Calculated properties

* monoclinic Ga2O3, Bi replacing Ga (BiGa), neutral defects on octahedrally coordinated Ga sites at 1×10²⁰ cm⁻³, orientation-averaged: HSE06 (partly with r²SCAN force constants) + T-matrix and Boltzmann transport (remark: the same calculation in r2SCAN missed its lab check) κph at T = 200 K 15.6 W/(m K), κph at T = 400 K 8.59 W/(m K), κph at T = 600 K 6.12 W/(m K)
* AlSb, interstitial Zn atom (Zn_i), uncharged defects, concentration 1×10^20 cm^-3: PBEsol (partly with r²SCAN force constants) + T-matrix and Boltzmann transport (remark: the same calculation in r2SCAN missed its lab check) κph at T = 200 K 28.8 W/(m K), κph at T = 400 K 16.3 W/(m K), κph at T = 600 K 11.3 W/(m K)